First-principles data

At the r2SCAN molecular dynamics level, the recoil ejection of HfF from the surface of fluorine-modified reconstructed m-HfO2(001), with O replaced by 2 F (0.9 per 100 Å²) (single trajectory, E_recoil = 23.85 eV, HfF with its bridging ligands kicked collectively along the outward normal, 6 Hf–O + 1 F–Hf bonds to the surface, Hf depth 1.42 Å below the top atom, cell area 1.06 nm², 0 K, leaving fragment = kicked atoms + ligands still attached − any lost) shows an elevation gain of the departing fragment at 100.01 fs of 3.53 angstrom, an elevation gain of the departing fragment at 122.41 fs of 4.01 angstrom, an elevation gain of the departing fragment at 149.62 fs of 4.54 angstrom, an elevation gain of the departing fragment at 179.3 fs of 5.04 angstrom, an elevation gain of the departing fragment at 211.15 fs of 5.50 angstrom and an elevation gain of the departing fragment at 259.93 fs of 6.02 angstrom.